Formula  Symmetry  Functional  Magnetic moment [μB/atom]
Fe4BP  Pmn21  r²SCAN  1.4
monoclinic BaCr2O4  No. 11  r²SCAN  0.0
triclinic Li3MnFe4O8  No. 1  r2SCAN+U  0.2
monoclinic Li4ThGeN4  No. 11  r²SCAN  0.0
Ni4PdPt  Amm2  r²SCAN  0.7
tetragonal CsNa4Pt  No. 140  r²SCAN  0.0
tetragonal InAlP2  No. 122  r2SCAN+rVV10  0.0
Fe17Al12Si11  P4/mmm  r²SCAN  0.0